Simulation summary

Mg16Cr3S19 [R3]; r²SCAN; shear modulus: 57 GPa; elastic modulus: 138 GPa
calcium chromite spinel; r2SCAN+U; shear modulus: 46 GPa; elastic modulus: 125 GPa
lead(II) oxide [R3]; r²SCAN; shear modulus: 14 GPa; elastic modulus: 35 GPa
CuNi3O6 [Cmmm]; r²SCAN; shear modulus: 80 GPa; elastic modulus: 214 GPa